Relaxed structures from a DFT study of a neutral Ge atom on C's site in H-covered diamond(110)

They can include metastable forms and reference structures, such as a clean host or a free molecule. Learned potentials proposed many of the starting structures, and made any amorphous part.

A slab (C191GeH48), relaxed in r2SCAN+rVV10 with the first 48 atoms held:
240
Lattice="10.0618 0 0 0 10.6722 0 0 0 22.5" pbc="T T F"
H 0 0.266 6
H 2.515 0.266 6
H 5.031 0.266 6
H 7.546 0.266 6
H 1.258 2.402 6
H 3.773 2.402 6
H 6.289 2.402 6
H 8.804 2.402 6
H 0 3.823 6
H 2.515 3.823 6
H 5.031 3.823 6
H 7.546 3.823 6
H 1.258 5.96 6
H 3.773 5.96 6
H 6.289 5.96 6
H 8.804 5.96 6
H 0 7.381 6
H 2.515 7.381 6
H 5.031 7.381 6
H 7.546 7.381 6
H 1.258 9.517 6
H 3.773 9.517 6
H 6.289 9.517 6
H 8.804 9.517 6
C 0 0.889 6.882
C 2.515 0.889 6.882
C 5.031 0.889 6.882
C 7.546 0.889 6.882
C 1.258 1.779 6.882
C 3.773 1.779 6.882
C 6.289 1.779 6.882
C 8.804 1.779 6.882
C 0 4.447 6.882
C 2.515 4.447 6.882
C 5.031 4.447 6.882
C 7.546 4.447 6.882
C 1.258 5.336 6.882
C 3.773 5.336 6.882
C 6.289 5.336 6.882
C 8.804 5.336 6.882
C 0 8.004 6.882
C 2.515 8.004 6.882
C 5.031 8.004 6.882
C 7.546 8.004 6.882
C 1.258 8.893 6.882
C 3.773 8.893 6.882
C 6.289 8.893 6.882
C 8.804 8.893 6.882
C 5.031 -0.001 8.127
C 1.258 2.67 8.125
C 3.774 2.67 8.128
C 6.288 2.67 8.128
C 8.804 2.67 8.125
C 0 3.555 8.124
C 2.516 3.555 8.126
C 5.031 3.555 8.128
C 7.546 3.555 8.126
C 1.258 6.227 8.125
C 3.774 6.227 8.125
C 6.288 6.227 8.125
C 8.804 6.227 8.125
C 0 7.113 8.124
C 2.516 7.113 8.125
C 5.031 7.113 8.125
C 7.546 7.113 8.125
C 1.258 9.785 8.124
C 3.774 9.785 8.126
C 6.288 9.785 8.125
C 8.804 9.785 8.124
C 0 10.671 8.124
C 2.516 10.671 8.125
C 7.546 10.671 8.125
C 0 0.89 9.381
C 2.516 0.89 9.385
C 5.031 0.891 9.388
C 7.545 0.89 9.385
C 1.258 1.779 9.382
C 3.774 1.78 9.39
C 6.288 1.78 9.39
C 8.803 1.779 9.382
C 0 4.446 9.382
C 2.517 4.446 9.385
C 5.031 4.446 9.389
C 7.545 4.446 9.385
C 1.259 5.335 9.382
C 3.774 5.335 9.385
C 6.288 5.335 9.385
C 8.803 5.335 9.382
C 0 8.004 9.381
C 2.516 8.004 9.382
C 5.031 8.004 9.383
C 7.545 8.004 9.382
C 1.258 8.894 9.381
C 3.774 8.895 9.384
C 6.288 8.895 9.384
C 8.804 8.894 9.381
C 0 0.001 10.636
C 2.517 0.002 10.641
C 5.031 0.003 10.647
C 7.545 0.002 10.641
C 1.258 2.667 10.64
C 8.803 2.667 10.64
C 0 3.557 10.638
C 2.516 3.556 10.644
C 7.545 3.556 10.644
C 1.259 6.224 10.638
C 3.774 6.224 10.641
C 6.288 6.224 10.641
C 8.803 6.224 10.638
C 0 7.112 10.636
C 2.516 7.114 10.638
C 5.031 7.114 10.641
C 7.545 7.114 10.638
C 1.258 9.784 10.637
C 3.774 9.785 10.642
C 6.288 9.785 10.642
C 8.804 9.784 10.637
C 3.774 2.669 10.653
C 6.288 2.669 10.653
C 5.031 3.557 10.654
C 0 0.888 11.893
C 2.516 0.89 11.902
C 5.031 0.894 11.913
C 7.546 0.89 11.902
C 1.258 1.778 11.896
C 3.774 1.781 11.919
C 6.287 1.781 11.919
C 8.804 1.778 11.896
C 0 4.445 11.893
C 2.516 4.444 11.902
C 5.031 4.446 11.916
C 7.545 4.444 11.902
C 1.259 5.334 11.895
C 3.772 5.336 11.902
C 6.289 5.336 11.902
C 8.803 5.334 11.895
C 0 8.001 11.889
C 2.515 8.007 11.892
C 5.031 8.006 11.897
C 7.547 8.007 11.892
C 1.257 8.892 11.889
C 3.774 8.896 11.898
C 6.288 8.896 11.898
C 8.805 8.892 11.889
C 0 3.558 13.148
C 1.258 6.225 13.148
C 3.764 6.235 13.148
C 6.298 6.235 13.148
C 8.803 6.225 13.148
C 0 7.111 13.145
C 2.513 7.121 13.145
C 7.549 7.121 13.145
C 1.255 9.775 13.144
C 8.807 9.775 13.144
C 0 10.665 13.144
C 5.031 0.007 13.17
C 1.256 2.663 13.152
C 3.77 2.67 13.195
C 6.292 2.67 13.195
C 8.806 2.663 13.152
C 2.514 3.557 13.165
C 5.031 3.561 13.205
C 7.548 3.557 13.165
C 5.031 7.118 13.153
C 3.774 9.784 13.158
C 6.288 9.784 13.158
C 2.51 10.665 13.152
C 7.552 10.665 13.152
C 0 0.877 14.402
C 2.5 0.87 14.414
C 7.562 0.87 14.414
C 1.245 1.764 14.406
C 8.817 1.764 14.406
C 2.508 4.447 14.421
C 7.554 4.447 14.421
C 0 4.457 14.401
C 5.031 4.528 14.424
C 1.257 5.337 14.409
C 8.805 5.337 14.409
C 3.762 5.357 14.409
C 6.299 5.357 14.409
C 0 7.998 14.399
C 2.512 8.009 14.405
C 5.031 8.009 14.414
C 7.55 8.009 14.405
C 1.252 8.881 14.398
C 3.773 8.89 14.414
C 6.289 8.89 14.414
C 8.81 8.881 14.398
C 5.031 0.896 14.45
C 3.748 1.762 14.456
C 6.313 1.762 14.456
C 1.207 2.685 15.625
C 8.855 2.685 15.625
C 0 3.546 15.618
C 1.255 6.249 15.639
C 8.807 6.249 15.639
C 3.76 6.262 15.637
C 6.302 6.262 15.637
C 0 7.098 15.635
C 2.507 7.109 15.639
C 5.031 7.102 15.647
C 7.555 7.109 15.639
C 1.247 9.774 15.629
C 8.814 9.774 15.629
C 0 10.635 15.632
C 2.496 10.621 15.641
C 7.566 10.621 15.641
C 2.433 3.524 15.656
C 7.629 3.524 15.656
C 3.769 9.791 15.653
C 6.293 9.791 15.653
C 5.031 10.649 15.667
C 3.567 2.556 15.762
C 6.495 2.556 15.762
Ge 5.031 3.6 16.142
H 1.195 2.096 16.546
H 8.867 2.096 16.546
H 0 4.134 16.541
H 3.745 5.655 16.547
H 6.317 5.656 16.547
H 0 7.697 16.548
H 1.239 9.175 16.543
H 8.823 9.175 16.543
H 2.455 0.52 16.567
H 7.607 0.52 16.567
H 0 0.553 16.551
H 5.031 0.576 16.584
H 3.368 1.897 16.597
H 6.694 1.897 16.597
H 2.4 4.127 16.57
H 7.662 4.127 16.57
H 1.254 5.657 16.558
H 8.807 5.657 16.558
H 2.501 7.707 16.553
H 5.031 7.697 16.563
H 7.561 7.707 16.553
H 3.767 9.188 16.564
H 6.295 9.188 16.564
H 5.031 4.227 17.534

A slab (C191GeH48), relaxed in r2SCAN+rVV10 with the first 48 atoms held:
240
Lattice="10.0618 0 0 0 10.6722 0 0 0 22.5" pbc="T T F"
H 0 0.266 6
H 2.515 0.266 6
H 5.031 0.266 6
H 7.546 0.266 6
H 1.258 2.402 6
H 3.773 2.402 6
H 6.289 2.402 6
H 8.804 2.402 6
H 0 3.823 6
H 2.515 3.823 6
H 5.031 3.823 6
H 7.546 3.823 6
H 1.258 5.96 6
H 3.773 5.96 6
H 6.289 5.96 6
H 8.804 5.96 6
H 0 7.381 6
H 2.515 7.381 6
H 5.031 7.381 6
H 7.546 7.381 6
H 1.258 9.517 6
H 3.773 9.517 6
H 6.289 9.517 6
H 8.804 9.517 6
C 0 0.889 6.882
C 2.515 0.889 6.882
C 5.031 0.889 6.882
C 7.546 0.889 6.882
C 1.258 1.779 6.882
C 3.773 1.779 6.882
C 6.289 1.779 6.882
C 8.804 1.779 6.882
C 0 4.447 6.882
C 2.515 4.447 6.882
C 5.031 4.447 6.882
C 7.546 4.447 6.882
C 1.258 5.336 6.882
C 3.773 5.336 6.882
C 6.289 5.336 6.882
C 8.804 5.336 6.882
C 0 8.004 6.882
C 2.515 8.004 6.882
C 5.031 8.004 6.882
C 7.546 8.004 6.882
C 1.258 8.893 6.882
C 3.773 8.893 6.882
C 6.289 8.893 6.882
C 8.804 8.893 6.882
C 1.258 2.671 8.125
C 3.773 2.67 8.125
C 6.289 2.67 8.125
C 8.804 2.671 8.125
C 0 3.557 8.126
C 2.516 3.556 8.126
C 5.031 3.556 8.124
C 7.546 3.556 8.126
C 1.258 6.227 8.126
C 3.773 6.227 8.127
C 6.289 6.227 8.127
C 8.804 6.227 8.126
C 0 7.112 8.125
C 2.516 7.113 8.126
C 5.031 7.112 8.127
C 7.546 7.113 8.126
C 1.258 9.785 8.124
C 3.773 9.784 8.125
C 6.289 9.784 8.125
C 8.804 9.785 8.124
C 0 10.671 8.124
C 2.515 10.67 8.124
C 5.031 10.67 8.125
C 7.547 10.67 8.124
C 0 0.892 9.381
C 2.515 0.889 9.382
C 5.031 0.889 9.384
C 7.547 0.889 9.382
C 1.258 1.781 9.383
C 3.772 1.779 9.383
C 6.29 1.779 9.383
C 8.804 1.781 9.383
C 0 4.448 9.385
C 2.516 4.447 9.387
C 5.031 4.445 9.382
C 7.546 4.447 9.387
C 1.258 5.337 9.385
C 3.773 5.336 9.388
C 6.288 5.336 9.388
C 8.804 5.337 9.385
C 0 8.003 9.381
C 2.515 8.003 9.384
C 5.031 8.002 9.387
C 7.546 8.003 9.384
C 1.256 8.893 9.381
C 3.773 8.892 9.384
C 6.289 8.892 9.384
C 8.805 8.893 9.381
C 0 0.005 10.635
C 1.258 2.671 10.642
C 3.77 2.666 10.642
C 6.292 2.666 10.642
C 8.804 2.671 10.642
C 0 3.56 10.643
C 2.515 3.559 10.646
C 5.031 3.558 10.634
C 7.547 3.559 10.646
C 1.258 6.226 10.643
C 8.804 6.226 10.643
C 0 7.115 10.64
C 2.514 7.116 10.644
C 5.031 7.113 10.65
C 7.547 7.116 10.644
C 1.254 9.785 10.634
C 3.772 9.782 10.64
C 6.289 9.782 10.64
C 8.808 9.785 10.634
C 2.511 10.668 10.636
C 5.031 10.67 10.64
C 7.551 10.668 10.636
C 3.773 6.224 10.652
C 6.288 6.224 10.652
C 0 0.896 11.895
C 2.508 0.881 11.89
C 5.031 0.882 11.898
C 7.554 0.881 11.89
C 1.257 1.782 11.898
C 3.757 1.758 11.893
C 6.305 1.758 11.893
C 8.805 1.782 11.898
C 0 4.45 11.903
C 2.515 4.448 11.909
C 5.031 4.433 11.9
C 7.547 4.448 11.909
C 1.257 5.339 11.904
C 3.77 5.335 11.918
C 6.292 5.335 11.918
C 8.805 5.339 11.904
C 0 8.008 11.894
C 2.507 8.016 11.895
C 5.031 8.005 11.906
C 7.555 8.016 11.895
C 1.253 8.901 11.89
C 3.772 8.896 11.9
C 6.29 8.896 11.9
C 8.809 8.901 11.89
C 0 0.01 13.148
C 3.76 2.633 13.147
C 6.302 2.633 13.147
C 5.031 3.449 13.073
C 1.252 9.789 13.147
C 8.81 9.789 13.147
C 2.51 0 13.152
C 5.031 -0.001 13.157
C 7.552 0 13.152
C 1.258 2.673 13.161
C 8.804 2.673 13.161
C 0 3.565 13.162
C 2.513 3.564 13.169
C 7.548 3.564 13.169
C 1.252 6.232 13.16
C 8.81 6.232 13.16
C 3.745 6.255 13.171
C 6.317 6.255 13.171
C 0 7.121 13.153
C 2.501 7.141 13.15
C 5.031 7.123 13.175
C 7.561 7.141 13.15
C 3.771 9.786 13.156
C 6.291 9.786 13.156
C 0 0.899 14.411
C 2.507 0.883 14.418
C 5.031 0.881 14.424
C 7.555 0.883 14.418
C 1.256 1.779 14.419
C 3.767 1.755 14.433
C 6.295 1.755 14.433
C 8.806 1.779 14.419
C 0 4.462 14.428
C 2.469 4.471 14.447
C 7.593 4.471 14.447
C 1.231 5.341 14.433
C 8.831 5.341 14.433
C 0 8.015 14.408
C 2.502 8.032 14.418
C 5.031 8.023 14.425
C 7.56 8.032 14.418
C 1.248 8.903 14.404
C 3.769 8.902 14.418
C 6.292 8.902 14.418
C 8.814 8.903 14.404
C 3.605 5.463 14.468
C 6.456 5.463 14.468
Ge 5.031 4.4 14.64
C 1.244 9.802 15.634
C 8.818 9.802 15.634
C 2.5 10.64 15.645
C 7.562 10.64 15.645
C 0 10.663 15.637
C 1.246 2.687 15.657
C 8.816 2.687 15.657
C 0 3.546 15.654
C 2.504 3.53 15.681
C 7.558 3.53 15.681
C 1.246 6.271 15.663
C 3.716 6.335 15.703
C 6.346 6.335 15.703
C 8.816 6.271 15.663
C 0 7.119 15.652
C 5.031 7.143 15.674
C 2.474 7.171 15.684
C 7.588 7.171 15.684
C 3.768 9.803 15.653
C 6.294 9.803 15.653
C 5.031 10.653 15.657
C 3.71 2.567 15.751
C 6.352 2.567 15.751
C 5.031 3.254 16.081
H 1.227 9.209 16.55
H 8.835 9.209 16.55
H 2.469 0.544 16.569
H 7.593 0.544 16.569
H 0 0.58 16.557
H 5.031 0.588 16.567
H 3.473 1.885 16.563
H 6.589 1.885 16.563
H 1.231 2.083 16.568
H 8.831 2.083 16.568
H 0 4.139 16.573
H 2.501 4.12 16.603
H 7.561 4.12 16.603
H 1.248 5.68 16.584
H 3.724 5.714 16.609
H 6.338 5.714 16.609
H 8.813 5.68 16.584
H 0 7.725 16.56
H 2.41 7.792 16.58
H 5.031 7.758 16.575
H 7.652 7.792 16.58
H 3.766 9.203 16.565
H 6.296 9.203 16.565
H 5.031 3.694 17.081

A slab (C191GeH48), relaxed in r2SCAN+rVV10 with the first 48 atoms held:
240
Lattice="10.0618 0 0 0 10.6722 0 0 0 22.5" pbc="T T F"
H 0 0.266 6
H 2.515 0.266 6
H 5.031 0.266 6
H 7.546 0.266 6
H 1.258 2.402 6
H 3.773 2.402 6
H 6.289 2.402 6
H 8.804 2.402 6
H 0 3.823 6
H 2.515 3.823 6
H 5.031 3.823 6
H 7.546 3.823 6
H 1.258 5.96 6
H 3.773 5.96 6
H 6.289 5.96 6
H 8.804 5.96 6
H 0 7.381 6
H 2.515 7.381 6
H 5.031 7.381 6
H 7.546 7.381 6
H 1.258 9.517 6
H 3.773 9.517 6
H 6.289 9.517 6
H 8.804 9.517 6
C 0 0.889 6.882
C 2.515 0.889 6.882
C 5.031 0.889 6.882
C 7.546 0.889 6.882
C 1.258 1.779 6.882
C 3.773 1.779 6.882
C 6.289 1.779 6.882
C 8.804 1.779 6.882
C 0 4.447 6.882
C 2.515 4.447 6.882
C 5.031 4.447 6.882
C 7.546 4.447 6.882
C 1.258 5.336 6.882
C 3.773 5.336 6.882
C 6.289 5.336 6.882
C 8.804 5.336 6.882
C 0 8.004 6.882
C 2.515 8.004 6.882
C 5.031 8.004 6.882
C 7.546 8.004 6.882
C 1.258 8.893 6.882
C 3.773 8.893 6.882
C 6.289 8.893 6.882
C 8.804 8.893 6.882
C 5.031 -0.001 8.128
C 1.257 2.669 8.127
C 3.773 2.669 8.126
C 6.289 2.669 8.126
C 8.804 2.669 8.127
C 0 3.555 8.127
C 2.515 3.555 8.127
C 5.031 3.556 8.114
C 7.547 3.555 8.127
C 1.257 6.226 8.126
C 3.771 6.229 8.124
C 6.291 6.229 8.124
C 8.805 6.226 8.126
C 0 7.111 8.125
C 2.514 7.114 8.125
C 5.031 7.114 8.126
C 7.548 7.114 8.125
C 1.256 9.785 8.125
C 3.773 9.786 8.127
C 6.289 9.786 8.126
C 8.806 9.785 8.125
C 0 10.671 8.125
C 2.515 10.67 8.126
C 7.547 10.67 8.126
C 0 0.887 9.386
C 2.513 0.885 9.387
C 5.031 0.889 9.391
C 7.549 0.885 9.387
C 1.257 1.777 9.387
C 3.772 1.777 9.389
C 6.29 1.777 9.389
C 8.805 1.777 9.387
C 0 4.445 9.388
C 2.514 4.447 9.386
C 5.031 4.446 9.357
C 7.548 4.447 9.386
C 1.257 5.335 9.387
C 3.769 5.341 9.38
C 6.293 5.341 9.38
C 8.805 5.335 9.387
C 0 8 9.382
C 2.509 8.01 9.381
C 5.031 8.008 9.384
C 7.552 8.01 9.381
C 1.253 8.892 9.381
C 3.772 8.895 9.385
C 6.29 8.895 9.385
C 8.809 8.892 9.381
C 1.255 2.665 10.648
C 3.767 2.667 10.648
C 6.295 2.667 10.648
C 8.807 2.665 10.648
C 0 3.555 10.648
C 2.512 3.556 10.648
C 5.031 3.573 10.606
C 7.549 3.556 10.648
C 1.256 6.225 10.645
C 8.806 6.225 10.645
C 3.753 6.253 10.633
C 6.308 6.253 10.633
C 0 7.111 10.645
C 2.507 7.127 10.637
C 5.031 7.126 10.643
C 7.555 7.127 10.637
C 1.253 9.772 10.64
C 3.771 9.778 10.646
C 6.291 9.778 10.646
C 8.809 9.772 10.64
C 0 10.665 10.644
C 2.504 10.655 10.64
C 5.031 10.668 10.649
C 7.558 10.655 10.64
C 5.031 4.572 11.748
C 0 0.882 11.904
C 2.497 0.859 11.892
C 5.031 0.878 11.913
C 7.565 0.859 11.892
C 3.736 1.739 11.901
C 6.326 1.739 11.901
C 1.25 1.771 11.906
C 8.812 1.771 11.906
C 0 4.443 11.91
C 2.512 4.444 11.907
C 7.55 4.444 11.907
C 1.257 5.334 11.909
C 8.804 5.334 11.909
C 3.758 5.375 11.878
C 6.304 5.375 11.878
C 0 7.996 11.906
C 2.513 8.003 11.908
C 5.031 8.005 11.91
C 7.549 8.003 11.908
C 1.254 8.887 11.906
C 3.772 8.891 11.909
C 6.29 8.891 11.909
C 8.807 8.887 11.906
C 3.597 2.536 13.182
C 6.465 2.536 13.182
C 1.229 2.665 13.175
C 8.833 2.665 13.175
C 2.467 3.538 13.179
C 7.595 3.538 13.179
C 0 3.551 13.174
Ge 5.031 3.574 13.22
C 1.259 6.219 13.171
C 3.777 6.231 13.185
C 6.285 6.231 13.185
C 8.802 6.219 13.171
C 0 7.107 13.167
C 2.515 7.114 13.174
C 5.031 7.119 13.178
C 7.547 7.114 13.174
C 1.252 9.773 13.166
C 3.77 9.776 13.17
C 6.292 9.776 13.17
C 8.81 9.773 13.166
C 0 10.667 13.167
C 2.507 10.657 13.171
C 5.031 10.664 13.172
C 7.555 10.657 13.171
C 0 0.88 14.437
C 5.031 0.875 14.439
C 1.249 1.763 14.442
C 8.813 1.763 14.442
C 0 4.448 14.439
C 1.257 5.333 14.441
C 8.805 5.333 14.441
C 0 7.998 14.426
C 2.508 8.012 14.432
C 5.031 8.013 14.437
C 7.554 8.012 14.432
C 1.251 8.885 14.426
C 3.77 8.89 14.432
C 6.292 8.89 14.432
C 8.811 8.885 14.426
C 2.494 0.854 14.461
C 7.568 0.854 14.461
C 3.733 1.728 14.461
C 6.329 1.728 14.461
C 2.511 4.448 14.458
C 7.551 4.448 14.458
C 3.756 5.377 14.511
C 6.306 5.377 14.511
C 5.031 4.577 14.705
C 1.251 2.677 15.673
C 3.756 2.666 15.698
C 6.305 2.666 15.698
C 8.811 2.677 15.673
C 0 3.535 15.67
C 2.506 3.53 15.684
C 7.555 3.53 15.684
C 1.254 6.251 15.67
C 3.742 6.304 15.715
C 6.319 6.304 15.715
C 8.808 6.251 15.67
C 0 7.095 15.663
C 2.491 7.134 15.685
C 5.031 7.132 15.69
C 7.571 7.134 15.685
C 1.245 9.778 15.669
C 3.769 9.789 15.671
C 6.293 9.789 15.671
C 8.817 9.778 15.669
C 0 10.64 15.665
C 2.497 10.621 15.682
C 5.031 10.642 15.671
C 7.565 10.621 15.682
C 5.031 3.527 15.81
H 2.492 0.547 16.598
H 7.57 0.547 16.598
H 0 0.564 16.582
H 5.031 0.571 16.584
H 1.245 2.081 16.589
H 3.719 2.053 16.6
H 6.343 2.053 16.6
H 8.817 2.081 16.589
H 0 4.133 16.586
H 2.502 4.126 16.602
H 7.56 4.126 16.601
H 1.257 5.656 16.587
H 3.748 5.701 16.63
H 6.314 5.701 16.63
H 8.805 5.656 16.587
H 0 7.696 16.574
H 2.447 7.749 16.586
H 7.615 7.749 16.586
H 5.031 7.75 16.589
H 1.222 9.175 16.578
H 3.777 9.185 16.58
H 6.285 9.185 16.58
H 8.84 9.175 16.578
H 5.031 3.97 16.821

A slab (C191GeH48), relaxed in r2SCAN+rVV10 with the first 48 atoms held:
240
Lattice="10.0618 0 0 0 10.6722 0 0 0 22.5" pbc="T T F"
H 0 0.266 6
H 2.515 0.266 6
H 5.031 0.266 6
H 7.546 0.266 6
H 1.258 2.402 6
H 3.773 2.402 6
H 6.289 2.402 6
H 8.804 2.402 6
H 0 3.823 6
H 2.515 3.823 6
H 5.031 3.823 6
H 7.546 3.823 6
H 1.258 5.96 6
H 3.773 5.96 6
H 6.289 5.96 6
H 8.804 5.96 6
H 0 7.381 6
H 2.515 7.381 6
H 5.031 7.381 6
H 7.546 7.381 6
H 1.258 9.517 6
H 3.773 9.517 6
H 6.289 9.517 6
H 8.804 9.517 6
C 0 0.889 6.882
C 2.515 0.889 6.882
C 5.031 0.889 6.882
C 7.546 0.889 6.882
C 1.258 1.779 6.882
C 3.773 1.779 6.882
C 6.289 1.779 6.882
C 8.804 1.779 6.882
C 0 4.447 6.882
C 2.515 4.447 6.882
C 5.031 4.447 6.882
C 7.546 4.447 6.882
C 1.258 5.336 6.882
C 3.773 5.336 6.882
C 6.289 5.336 6.882
C 8.804 5.336 6.882
C 0 8.004 6.882
C 2.515 8.004 6.882
C 5.031 8.004 6.882
C 7.546 8.004 6.882
C 1.258 8.893 6.882
C 3.773 8.893 6.882
C 6.289 8.893 6.882
C 8.804 8.893 6.882
C 0 0.002 8.125
C 1.257 2.67 8.128
C 3.769 2.665 8.122
C 6.293 2.665 8.122
C 8.805 2.67 8.128
C 0 3.556 8.129
C 2.513 3.555 8.127
C 5.031 3.556 8.1
C 7.548 3.555 8.127
C 1.257 6.229 8.128
C 3.771 6.23 8.129
C 6.291 6.23 8.129
C 8.805 6.229 8.128
C 0 7.116 8.128
C 2.512 7.118 8.128
C 5.031 7.114 8.131
C 7.549 7.118 8.128
C 1.253 9.787 8.123
C 3.772 9.784 8.126
C 6.29 9.784 8.126
C 8.809 9.787 8.123
C 2.51 10.665 8.124
C 5.031 10.667 8.126
C 7.552 10.665 8.124
C 5.031 4.431 9.344
C 0 0.892 9.389
C 2.506 0.876 9.381
C 5.031 0.878 9.386
C 7.556 0.876 9.381
C 1.256 1.778 9.389
C 3.753 1.75 9.375
C 6.309 1.75 9.375
C 8.806 1.778 9.389
C 0 4.449 9.39
C 2.512 4.448 9.389
C 7.55 4.448 9.389
C 1.255 5.34 9.39
C 3.766 5.338 9.388
C 6.296 5.338 9.388
C 8.807 5.34 9.39
C 0 8.012 9.388
C 2.503 8.022 9.383
C 5.031 8.01 9.391
C 7.559 8.022 9.383
C 1.252 8.905 9.385
C 3.771 8.899 9.389
C 6.291 8.899 9.389
C 8.81 8.905 9.385
C 5.031 3.429 10.478
C 3.757 2.628 10.617
C 6.304 2.628 10.617
C 2.51 3.56 10.648
C 7.551 3.56 10.648
C 1.25 6.235 10.649
C 8.812 6.235 10.649
C 3.734 6.269 10.64
C 6.328 6.269 10.64
C 0 7.124 10.649
C 2.496 7.148 10.634
C 7.566 7.148 10.634
C 0 0.007 10.653
C 2.513 0 10.653
C 7.549 0 10.653
C 1.257 2.669 10.652
C 8.805 2.669 10.652
C 0 3.56 10.652
C 5.031 7.129 10.656
C 1.254 9.789 10.653
C 3.772 9.785 10.654
C 6.29 9.785 10.653
C 8.808 9.789 10.653
C 5.031 10.671 10.653
C 0 0.895 11.917
C 2.514 0.889 11.919
C 5.031 0.885 11.92
C 7.548 0.889 11.919
C 1.259 1.783 11.917
C 3.775 1.771 11.923
C 6.287 1.771 11.923
C 8.803 1.783 11.917
Ge 5.031 4.443 11.931
C 0 4.453 11.916
C 2.465 4.467 11.919
C 7.596 4.467 11.919
C 1.228 5.339 11.917
C 8.833 5.339 11.917
C 3.593 5.47 11.919
C 6.469 5.47 11.919
C 0 8.01 11.916
C 2.508 8.02 11.917
C 5.031 8.014 11.917
C 7.554 8.02 11.917
C 1.253 8.903 11.916
C 3.77 8.901 11.917
C 6.291 8.901 11.917
C 8.808 8.903 11.916
C 0 0.008 13.179
C 2.512 0 13.183
C 5.031 -0.001 13.185
C 7.55 0.001 13.183
C 3.758 2.628 13.232
C 6.304 2.628 13.232
C 1.257 2.669 13.183
C 8.805 2.669 13.183
C 0 3.561 13.18
C 2.511 3.561 13.191
C 7.551 3.561 13.191
C 1.25 6.234 13.184
C 8.812 6.234 13.184
C 3.734 6.267 13.198
C 6.327 6.267 13.198
C 0 7.124 13.182
C 2.496 7.148 13.201
C 5.031 7.129 13.179
C 7.566 7.148 13.201
C 1.254 9.789 13.18
C 3.771 9.785 13.181
C 6.291 9.785 13.181
C 8.808 9.789 13.18
C 5.031 3.431 13.387
C 0 0.895 14.445
C 1.256 1.774 14.447
C 8.806 1.774 14.447
C 0 4.453 14.443
C 1.255 5.338 14.446
C 8.807 5.338 14.446
C 0 8.015 14.444
C 5.031 8.013 14.442
C 1.25 8.902 14.449
C 3.77 8.896 14.445
C 6.292 8.896 14.445
C 8.811 8.902 14.449
C 2.505 0.876 14.461
C 5.031 0.879 14.459
C 7.557 0.876 14.461
C 3.752 1.745 14.476
C 6.31 1.745 14.476
C 5.031 4.433 14.534
C 2.511 4.451 14.453
C 7.55 4.451 14.453
C 3.766 5.335 14.461
C 6.296 5.335 14.461
C 2.502 8.026 14.452
C 7.56 8.026 14.452
C 1.254 2.687 15.678
C 3.761 2.673 15.711
C 6.301 2.673 15.711
C 8.808 2.687 15.678
C 0 3.542 15.675
C 2.51 3.539 15.687
C 7.552 3.539 15.687
C 1.255 6.249 15.676
C 8.807 6.249 15.676
C 3.768 6.254 15.683
C 6.294 6.254 15.683
C 0 7.102 15.674
C 2.509 7.107 15.68
C 5.031 7.103 15.675
C 7.553 7.107 15.68
C 1.248 9.801 15.684
C 3.77 9.795 15.683
C 6.292 9.795 15.683
C 8.814 9.801 15.684
C 2.506 10.641 15.689
C 5.031 10.644 15.687
C 7.556 10.642 15.689
C 0 10.661 15.681
C 5.031 3.527 15.767
H 0 0.589 16.594
H 2.507 0.569 16.603
H 5.031 0.573 16.6
H 7.555 0.569 16.603
H 1.249 2.089 16.593
H 3.73 2.074 16.624
H 6.332 2.074 16.624
H 8.813 2.09 16.593
H 0 4.139 16.59
H 2.502 4.139 16.601
H 7.56 4.139 16.601
H 1.254 5.653 16.592
H 3.77 5.66 16.601
H 6.292 5.66 16.601
H 8.808 5.653 16.592
H 0 7.697 16.591
H 2.504 7.699 16.598
H 5.031 7.702 16.588
H 7.558 7.699 16.598
H 1.236 9.196 16.595
H 3.77 9.19 16.592
H 6.292 9.19 16.592
H 8.826 9.196 16.595
H 5.031 4.075 16.716
